First-principles data

Within rev-vdW-DF2, Rb2PdF5 (space group P4/mmm) (under biaxial strain of -1.2% in the (100) plane) is found to have an energy relative to the unstrained structure of 1.582 meV per atom and a mean in-plane stress (negative in compression) of -1.097 GPa.
Within PET-OMAD-S (machine-learned potential), Cd4HgSeTe4 (space group I-4m2) is found to have a G_VRH of 12.95 GPa, a Young's modulus (Voigt–Reuss–Hill average) of 35.22 GPa, a c11 of 63.16 GPa, a c12 of 25.10 GPa, a c13 of 36.77 GPa and a c33 of 51.75 GPa.